Relaxed structures from a DFT study of Fe on Al's site at the threading mixed (a+c) dislocation in AlN (P63mc)

They can include metastable forms and reference structures, such as a clean host or a free molecule. Learned potentials proposed many of the starting structures, and made any amorphous part.

The defect in the dipole's cell (Al335FeN336, charge -2, net moment 5 μB), relaxed in r2SCAN:
672
Lattice="18.421 -18.8895 1.8583 18.7425 18.8895 -2.6399 0 0 9.9566" pbc="T T T"
N 16.707 11.742 -1.473
N 22.894 11.657 -1.55
Al 27.498 7.218 -1.404
N 19.831 11.698 -1.429
N 15.298 14.499 -1.37
Al 25.942 9.848 -1.27
N 18.461 14.418 -1.254
N 21.553 14.377 -1.288
Al 24.44 7.205 -1.075
Al 13.499 9.947 -1.143
Al 26.081 4.572 -1.034
Al 15.112 7.205 -0.993
Al 22.879 9.874 -1
Al 24.469 12.523 -1.027
N 17.297 17.149 -0.975
N 20.379 17.096 -0.984
Al 18.262 7.214 -0.879
Al 21.372 7.202 -0.904
Al 16.656 9.922 -0.939
Al 19.789 9.897 -0.891
Al 15.139 12.657 -0.936
Al 16.835 4.513 -0.789
Al 19.962 4.517 -0.758
Al 23.043 4.517 -0.83
Al 18.3 12.601 -0.799
Al 21.409 12.572 -0.827
Al 34.483 0.989 -0.655
Al 24.858 1.848 -0.655
Al 27.911 2.024 -0.743
Al 31.387 1.276 -0.633
Al 18.686 1.816 -0.565
Al 21.776 1.817 -0.586
Al 16.946 15.334 -0.609
Al 20.064 15.284 -0.585
Al 29.577 -0.486 -0.491
Al 23.596 -0.879 -0.362
Al 26.671 -0.802 -0.365
N 31.947 4.754 -0.444
Al 18.893 18.009 -0.285
Al 25.463 -3.56 -0.087
Al 9.451 0.49 -0.094
Al 33.392 3.723 -0.141
N 30.381 -4.289 -0.007
Al 6.555 0.785 0.04
N 7.09 4.431 -0.015
Al 28.653 -3.443 0.138
Al 3.493 0.866 0.052
Al 27.194 -6.237 0.204
Al 13.159 -3.707 0.233
N 28.903 4.682 0.328
N 8.836 7.111 0.308
Al 5.431 3.541 0.383
N 10.373 4.286 0.478
N 27.43 7.263 0.475
N 10.409 9.923 0.47
Al 30.357 -6.122 0.559
N 8.718 -4.702 0.623
Al 8.617 3.437 0.597
N 25.894 9.886 0.615
Al 11.773 -6.418 0.708
Fe 30.585 3.907 0.661
Al 7.195 6.215 0.704
N 11.968 7.124 0.66
N 7.172 -7.288 0.791
N 26.034 4.558 0.844
N 24.412 7.212 0.812
N 13.523 9.949 0.774
Al 10.293 -3.817 0.882
N 32.636 -1.6 0.913
Al 29.017 6.406 0.881
N 15.131 7.199 0.92
N 22.851 9.89 0.892
N 24.411 12.563 0.861
Al 10.256 -9.042 0.97
N 13.689 4.426 0.969
Al 10.362 6.129 1.046
N 18.271 7.209 1.025
N 21.366 7.201 0.991
Al 27.47 9.012 1.04
N 16.667 9.925 0.968
N 19.78 9.904 1.009
N 15.158 12.667 0.974
Al 32.232 -3.409 1.102
N 27.944 1.952 1.133
N 16.858 4.497 1.119
N 19.975 4.505 1.142
N 23.041 4.505 1.062
N 18.287 12.618 1.104
N 21.373 12.596 1.069
Al 8.754 -6.424 1.2
N 5.822 -4.576 1.158
N 34.522 1.025 1.248
N 24.877 1.818 1.244
Al 11.939 8.977 1.205
N 31.49 1.3 1.263
N 12.519 1.639 1.333
N 15.615 1.766 1.327
N 18.709 1.8 1.338
N 21.796 1.799 1.315
Al 25.985 6.345 1.311
N 20.014 15.316 1.316
N 16.908 15.352 1.296
N 29.55 -0.545 1.361
Al 27.615 3.742 1.387
Al 13.56 6.265 1.424
Al 24.412 8.987 1.373
Al 13.518 11.788 1.368
N 7.795 -1.972 1.482
N 20.531 -0.91 1.548
N 23.611 -0.904 1.537
N 26.669 -0.844 1.527
Al 12.173 3.449 1.54
Al 15.078 9.026 1.466
Al 22.915 11.656 1.538
N 4.715 -1.836 1.596
N 14.379 -0.991 1.638
N 17.45 -0.92 1.579
Al 34.251 -0.801 1.596
Al 16.716 6.315 1.605
Al 19.842 6.311 1.643
Al 22.932 6.304 1.552
Al 18.224 9.014 1.587
Al 21.336 8.991 1.557
Al 16.694 11.727 1.596
Al 19.83 11.688 1.649
N 18.849 18.047 1.613
N 22.322 -14.383 1.707
N 19.21 -14.34 1.716
Al 7.412 -3.761 1.705
N 11.381 -1.224 1.712
Al 15.323 3.582 1.726
Al 24.615 3.627 1.655
N 33.364 3.778 1.741
Al 15.261 14.453 1.691
N 19.249 -3.616 1.766
N 22.349 -3.62 1.751
N 25.483 -3.594 1.822
Al 31.292 -0.516 1.772
N 9.418 0.528 1.762
Al 18.453 3.612 1.787
Al 21.552 3.609 1.766
Al 18.439 14.392 1.818
Al 21.543 14.357 1.794
Al 18.835 -17.981 1.933
N 16.168 -14.275 1.859
N 20.931 -11.684 1.87
N 24.078 -11.727 1.934
N 22.549 -9.016 1.941
N 20.942 -6.316 1.886
N 24.068 -6.319 1.931
N 16.179 -3.635 1.871
N 6.554 0.822 1.927
Al 26.503 0.995 1.892
N 17.834 -11.645 1.959
N 19.431 -8.991 1.958
N 17.845 -6.308 1.964
Al 4.398 -3.646 1.972
N 28.673 -3.477 2.039
Al 14.125 0.83 2.012
N 3.509 0.896 1.951
Al 17.2 0.895 2.001
Al 20.289 0.904 1.989
Al 23.385 0.915 1.956
Al 29.679 1.609 1.956
Al 33.055 1.986 2.008
N 16.344 -8.976 2.122
N 25.696 -9.021 2.067
N 27.22 -6.257 2.114
N 13.15 -3.744 2.102
Al 17.276 17.117 2.097
Al 20.356 17.07 2.09
Al 20.731 -15.298 2.205
N 14.766 -11.595 2.22
N 14.777 -6.34 2.179
Al 19.023 -1.804 2.221
Al 22.109 -1.801 2.201
Al 25.205 -1.761 2.218
Al 28.308 -1.615 2.216
Al 11.166 0.558 2.184
Al 17.661 -15.262 2.28
Al 15.952 -1.825 2.289
Al 9.557 -1.595 2.316
Al 6.353 -1.021 2.256
Al 3.236 -0.926 2.325
N 5.45 3.576 2.291
Al 19.369 -12.583 2.441
Al 22.472 -12.615 2.423
N 13.266 -8.972 2.437
Al 20.818 -4.506 2.39
Al 23.942 -4.494 2.418
Al 12.915 -1.948 2.4
Al 20.981 -9.902 2.512
Al 19.404 -7.2 2.528
Al 22.508 -7.208 2.505
N 30.408 -6.135 2.481
Al 17.74 -4.506 2.46
N 8.634 3.457 2.489
N 30.314 3.586 2.506
Al 16.305 -12.54 2.613
N 11.719 -11.589 2.648
Al 17.896 -9.881 2.61
Al 24.105 -9.924 2.562
Al 25.651 -7.189 2.615
N 11.713 -6.348 2.587
Al 14.709 -4.549 2.649
Al 27.123 -4.406 2.571
Al 8.191 1.598 2.627
Al 5.11 1.741 2.647
Al 2.026 1.8 2.649
N 7.222 6.236 2.613
Al 16.34 -7.201 2.688
N 10.13 -3.641 2.719
Al 31.874 4.572 2.72
Al 27.248 -9.94 2.759
N 28.952 6.354 2.762
Al 14.837 -9.856 2.864
N 10.201 -8.997 2.85
Al 28.802 -7.113 2.876
N 27.422 8.981 2.924
Al 13.284 -12.496 3.009
Al 13.293 -7.208 3.005
N 32.17 -3.448 2.979
Al 7.098 4.381 3.046
N 10.419 6.137 2.968
N 8.69 -6.356 3.082
Al 11.677 -4.54 3.068
Al 30.422 -4.292 3.076
N 11.974 8.967 3.122
N 25.925 6.311 3.2
Al 11.786 -9.855 3.251
N 27.487 3.654 3.259
N 13.587 6.252 3.336
N 24.372 8.97 3.262
N 13.544 11.794 3.286
Al 10.261 -7.249 3.444
N 12.147 3.467 3.434
Al 29.046 4.607 3.435
N 22.888 6.282 3.447
Al 8.807 7.094 3.369
N 15.096 9.024 3.377
N 22.895 11.66 3.429
N 34.221 -0.77 3.49
N 24.54 3.587 3.547
N 16.712 6.303 3.511
N 19.817 6.295 3.544
N 18.221 9.013 3.49
N 21.314 8.984 3.454
Al 10.381 9.918 3.531
N 16.707 11.743 3.505
N 19.831 11.699 3.549
N 7.286 -3.664 3.581
N 31.287 -0.555 3.645
N 15.303 3.565 3.634
Al 10.417 4.3 3.559
Al 27.487 7.234 3.57
N 15.298 14.501 3.608
Al 8.855 -4.609 3.743
N 18.419 3.588 3.691
N 21.5 3.578 3.665
Al 11.948 7.13 3.72
Al 25.941 9.862 3.707
N 18.461 14.418 3.724
N 21.553 14.378 3.69
N 18.858 -17.951 3.835
N 26.429 0.94 3.797
N 29.55 1.327 3.84
Al 13.499 9.948 3.835
Al 7.225 -7.251 3.884
N 4.323 -3.601 3.864
N 14.106 0.801 3.911
N 17.168 0.863 3.901
N 20.245 0.871 3.891
N 23.33 0.875 3.857
N 33.033 2.038 3.893
Al 26.056 4.577 3.945
Al 24.437 7.211 3.903
Al 32.632 -1.659 3.98
Al 13.656 4.458 4.031
Al 15.113 7.208 3.986
Al 16.656 9.923 4.039
Al 22.879 9.877 3.978
Al 24.468 12.529 3.954
Al 15.139 12.658 4.043
N 17.298 17.15 4.001
N 20.379 17.096 3.993
N 20.745 -15.269 4.108
N 18.983 -1.836 4.121
N 22.07 -1.835 4.103
N 25.167 -1.804 4.12
N 28.253 -1.692 4.115
N 11.147 0.593 4.065
Al 23.034 4.52 4.149
Al 18.261 7.215 4.1
Al 21.37 7.204 4.074
Al 19.789 9.897 4.087
N 17.663 -15.229 4.177
N 15.91 -1.863 4.189
N 9.425 -1.363 4.216
N 6.274 -0.958 4.161
N 3.178 -0.88 4.225
Al 27.893 2.018 4.221
Al 16.835 4.515 4.19
Al 19.959 4.518 4.22
Al 18.3 12.602 4.18
Al 21.408 12.572 4.151
N 19.371 -12.561 4.338
N 22.485 -12.591 4.326
Al 5.841 -4.593 4.253
N 20.79 -4.529 4.29
N 23.924 -4.518 4.326
N 12.886 -2.016 4.282
Al 34.49 0.979 4.326
Al 31.42 1.22 4.314
Al 24.854 1.846 4.319
N 20.979 -9.892 4.413
N 19.383 -7.208 4.425
N 22.501 -7.215 4.409
N 17.702 -4.534 4.354
Al 12.511 1.682 4.409
Al 15.592 1.789 4.396
Al 18.685 1.817 4.412
Al 21.775 1.817 4.391
Al 16.947 15.334 4.369
Al 20.064 15.284 4.394
N 16.296 -12.515 4.502
N 17.879 -9.873 4.503
N 24.116 -9.918 4.47
N 25.66 -7.202 4.528
N 14.658 -4.588 4.535
N 27.116 -4.444 4.487
Al 29.575 -0.491 4.472
N 8.124 1.673 4.518
N 1.982 1.843 4.549
N 5.063 1.792 4.548
Al 17.372 -17.042 4.559
N 16.303 -7.217 4.578
Al 7.741 -2.033 4.566
Al 20.509 -0.892 4.625
Al 23.594 -0.88 4.617
Al 26.666 -0.805 4.613
N 31.844 4.665 4.606
N 27.275 -9.948 4.676
Al 4.693 -1.866 4.667
Al 11.284 -1.196 4.701
Al 14.336 -0.955 4.725
Al 17.424 -0.898 4.659
Al 18.893 18.008 4.694
Al 19.236 -14.374 4.798
Al 22.342 -14.416 4.78
N 14.8 -9.866 4.751
N 28.832 -7.134 4.794
Al 19.232 -3.598 4.844
Al 22.33 -3.6 4.825
Al 33.393 3.704 4.829
Al 16.188 -14.314 4.948
N 13.237 -12.508 4.895
Al 20.942 -11.699 4.947
N 13.241 -7.238 4.887
Al 25.461 -3.562 4.892
Al 9.444 0.483 4.869
Al 17.861 -11.664 5.044
Al 24.073 -11.743 5.002
Al 19.438 -8.991 5.039
Al 22.543 -9.014 5.016
Al 17.846 -6.297 5.047
Al 20.932 -6.304 4.963
Al 24.051 -6.302 5.003
N 11.604 -4.624 4.952
N 30.379 -4.288 4.968
Al 16.169 -3.611 4.953
Al 6.55 0.778 5.019
Al 3.491 0.866 5.032
N 7.09 4.425 4.961
N 11.736 -9.878 5.132
Al 25.676 -9.021 5.135
Al 28.649 -3.448 5.11
Al 16.365 -8.982 5.21
Al 27.193 -6.238 5.182
Al 13.167 -3.684 5.202
Al 14.81 -11.643 5.314
N 10.2 -7.281 5.32
Al 14.796 -6.322 5.276
N 28.948 4.651 5.289
N 8.836 7.108 5.286
Al 5.429 3.538 5.36
N 27.433 7.25 5.449
N 10.409 9.922 5.448
Al 13.307 -8.99 5.53
Al 30.357 -6.121 5.537
N 10.37 4.279 5.452
N 8.73 -4.646 5.611
Al 8.617 3.435 5.57
Al 30.519 3.865 5.637
N 11.968 7.121 5.638
N 25.896 9.881 5.592
Al 11.778 -11.628 5.745
Al 11.761 -6.367 5.668
Al 7.195 6.212 5.681
N 7.173 -7.27 5.764
N 26.047 4.557 5.824
N 24.413 7.21 5.79
N 13.523 9.948 5.752
N 24.413 12.562 5.842
Al 10.255 -9.019 5.949
N 32.64 -1.596 5.888
N 13.683 4.413 5.95
Al 29.014 6.398 5.858
N 15.129 7.195 5.899
N 16.666 9.924 5.947
N 22.851 9.889 5.871
Al 10.285 -3.841 6.006
N 23.044 4.506 6.041
Al 10.362 6.124 6.023
N 18.27 7.208 6.004
N 21.366 7.2 5.97
Al 27.472 9.004 6.017
N 19.78 9.904 5.987
N 21.373 12.595 6.047
N 15.157 12.669 5.953
N 5.823 -4.57 6.136
Al 32.233 -3.408 6.083
N 27.94 1.95 6.1
N 16.857 4.494 6.098
N 19.976 4.504 6.121
N 18.286 12.618 6.082
Al 8.749 -6.4 6.174
N 34.506 1.024 6.231
N 31.45 1.348 6.203
N 24.877 1.819 6.219
Al 11.939 8.975 6.183
N 29.557 -0.54 6.339
N 12.52 1.611 6.317
N 15.613 1.758 6.302
N 18.707 1.798 6.315
N 21.796 1.799 6.292
Al 25.985 6.344 6.294
Al 13.518 11.788 6.346
N 20.012 15.316 6.295
N 16.907 15.354 6.274
N 7.772 -1.949 6.446
Al 27.623 3.741 6.376
Al 13.557 6.258 6.404
Al 15.077 9.024 6.445
Al 24.412 8.985 6.352
N 17.329 -17.001 6.458
N 20.528 -0.911 6.527
N 23.611 -0.903 6.516
N 26.673 -0.839 6.507
Al 12.171 3.431 6.532
Al 22.932 6.305 6.532
Al 21.336 8.99 6.536
Al 22.915 11.655 6.517
N 4.713 -1.834 6.569
N 11.283 -1.346 6.588
N 14.338 -1.004 6.629
N 17.438 -0.923 6.56
Al 34.256 -0.803 6.58
Al 24.619 3.629 6.633
Al 16.716 6.313 6.584
Al 19.842 6.311 6.622
Al 18.224 9.013 6.565
Al 16.693 11.727 6.575
Al 19.83 11.688 6.628
N 18.848 18.047 6.592
N 22.32 -14.385 6.684
N 19.205 -14.34 6.694
Al 7.391 -3.735 6.695
N 19.247 -3.616 6.744
N 22.349 -3.619 6.729
Al 31.316 -0.516 6.745
N 9.429 0.551 6.725
Al 15.324 3.577 6.705
Al 21.553 3.609 6.745
N 33.393 3.776 6.699
Al 15.259 14.458 6.671
N 16.15 -14.275 6.833
N 20.931 -11.685 6.848
N 16.175 -3.639 6.847
N 25.484 -3.592 6.8
Al 18.453 3.611 6.766
Al 18.438 14.392 6.797
Al 21.541 14.356 6.773
Al 18.836 -17.982 6.914
N 24.078 -11.729 6.912
N 17.834 -11.648 6.936
N 19.431 -8.992 6.936
N 22.55 -9.016 6.92
N 17.845 -6.31 6.942
N 20.942 -6.317 6.864
N 24.069 -6.318 6.909
Al 4.394 -3.643 6.949
N 6.561 0.825 6.913
N 3.51 0.896 6.931
Al 23.384 0.917 6.935
Al 26.491 0.999 6.878
Al 29.6 1.401 6.899
N 25.696 -9.021 7.046
N 28.673 -3.474 7.01
Al 14.132 0.825 7.004
Al 17.2 0.893 6.982
Al 20.289 0.904 6.968
Al 33.036 1.998 6.996
N 16.344 -8.983 7.1
N 27.221 -6.256 7.092
N 13.146 -3.771 7.072
Al 17.276 17.119 7.079
Al 20.353 17.07 7.071
Al 20.728 -15.298 7.183
N 14.77 -11.616 7.196
N 14.781 -6.348 7.16
Al 19.017 -1.804 7.2
Al 22.109 -1.8 7.18
Al 25.206 -1.759 7.197
Al 28.305 -1.622 7.199
Al 11.182 0.517 7.162
Al 17.655 -15.261 7.253
Al 15.935 -1.83 7.272
Al 9.422 -1.37 7.261
Al 6.327 -1.012 7.251
Al 3.232 -0.926 7.304
N 5.451 3.578 7.268
Al 19.37 -12.584 7.419
Al 22.472 -12.616 7.401
N 13.27 -8.99 7.411
Al 17.738 -4.508 7.438
Al 20.817 -4.506 7.368
Al 23.942 -4.494 7.397
Al 12.858 -1.984 7.389
N 30.411 3.684 7.411
Al 20.982 -9.902 7.491
Al 24.106 -9.925 7.541
Al 19.405 -7.2 7.507
Al 22.509 -7.208 7.483
N 11.721 -6.377 7.541
N 30.408 -6.134 7.46
Al 27.124 -4.405 7.549
N 8.633 3.46 7.461
Al 16.313 -12.545 7.596
N 11.713 -11.6 7.618
Al 17.898 -9.884 7.589
Al 25.652 -7.189 7.593
Al 14.711 -4.556 7.632
Al 8.194 1.613 7.622
Al 5.111 1.745 7.627
Al 2.026 1.8 7.628
N 7.222 6.237 7.59
Al 27.248 -9.941 7.738
Al 16.343 -7.208 7.668
Al 31.961 4.608 7.7
N 28.964 6.341 7.737
Al 14.84 -9.868 7.841
N 10.204 -9.004 7.829
N 10.161 -3.702 7.782
Al 28.802 -7.114 7.854
N 10.419 6.134 7.946
N 27.422 8.964 7.9
Al 13.286 -12.493 7.959
Al 13.297 -7.228 7.978
N 32.166 -3.442 7.957
Al 7.098 4.383 8.026
N 8.686 -6.372 8.051
Al 11.711 -4.601 8.092
Al 30.425 -4.292 8.058
N 11.974 8.965 8.1
Al 11.788 -9.865 8.231
N 27.528 3.656 8.237
N 25.931 6.305 8.18
N 24.37 8.963 8.241
N 13.586 6.245 8.314
Al 8.808 7.094 8.346
N 13.545 11.793 8.264
Al 10.263 -7.255 8.422
N 12.14 3.452 8.418
Al 29.113 4.589 8.433
N 22.89 6.279 8.426
N 15.095 9.022 8.355
N 21.314 8.983 8.432
N 34.224 -0.766 8.472
N 24.554 3.587 8.523
Al 10.419 4.301 8.543
N 16.712 6.301 8.489
N 19.818 6.294 8.522
N 18.221 9.012 8.469
Al 10.382 9.918 8.51
N 7.279 -3.656 8.559
N 31.298 -0.521 8.614
N 15.303 3.56 8.611
N 21.505 3.578 8.643
Al 8.829 -4.632 8.731
N 18.421 3.587 8.669
Al 11.949 7.129 8.698
N 18.855 -17.952 8.815
N 4.319 -3.6 8.841
N 23.332 0.877 8.836
N 26.434 0.948 8.779
N 29.528 1.301 8.774
Al 7.225 -7.258 8.867
N 14.112 0.791 8.896
N 17.17 0.863 8.881
N 20.247 0.872 8.869
N 33.023 2.051 8.877
Al 32.629 -1.638 8.97
N 11.172 0.507 9.031
Al 13.654 4.449 9.01
N 20.748 -15.269 9.086
N 17.671 -15.23 9.149
N 18.982 -1.836 9.099
N 22.071 -1.834 9.081
N 25.169 -1.802 9.097
N 28.256 -1.694 9.09
N 9.309 -1.242 9.112
Al 5.838 -4.592 9.235
N 15.904 -1.867 9.165
N 6.25 -0.955 9.15
N 3.171 -0.88 9.204
N 19.374 -12.561 9.316
N 22.486 -12.59 9.304
N 17.704 -4.534 9.332
N 20.792 -4.528 9.268
N 23.926 -4.517 9.304
N 12.857 -2.043 9.266
N 20.98 -9.892 9.391
N 24.117 -9.918 9.448
N 19.385 -7.207 9.403
N 22.502 -7.215 9.387
Al 12.499 1.638 9.395
Al 15.592 1.785 9.381
Al 17.367 -17.041 9.537
N 16.304 -12.518 9.482
N 17.883 -9.874 9.481
N 25.661 -7.202 9.507
N 14.665 -4.595 9.516
N 27.12 -4.442 9.466
N 8.133 1.7 9.511
N 1.982 1.844 9.527
N 5.064 1.797 9.525
N 16.308 -7.219 9.556
Al 7.728 -2.022 9.56
Al 17.419 -0.9 9.635
Al 20.509 -0.892 9.603
N 14.811 -9.872 9.726
N 27.275 -9.948 9.654
Al 4.681 -1.867 9.654
Al 14.312 -0.972 9.695
Al 19.241 -14.374 9.776
Al 22.343 -14.416 9.759
N 13.249 -12.493 9.823
N 28.833 -7.134 9.773
Al 19.233 -3.598 9.822
Al 22.331 -3.599 9.803
Al 11.172 -1.365 9.765
Al 16.207 -14.318 9.931
Al 20.944 -11.699 9.926
N 13.254 -7.271 9.861
Al 20.933 -6.303 9.941
N 11.671 -4.739 9.94
Al 16.169 -3.612 9.932
Al 17.865 -11.663 10.024
Al 24.073 -11.742 9.981
Al 19.44 -8.99 10.018
Al 22.544 -9.013 9.994
Al 17.848 -6.296 10.025
Al 24.052 -6.302 9.982
N 11.743 -9.894 10.112
Al 25.677 -9.02 10.113
Al 16.368 -8.983 10.189
Al 14.794 -6.33 10.25
Al 14.815 -11.642 10.291
N 10.202 -7.31 10.301
Al 13.316 -9.008 10.509
Al 11.794 -11.645 10.725
N 17.329 -16.999 11.433
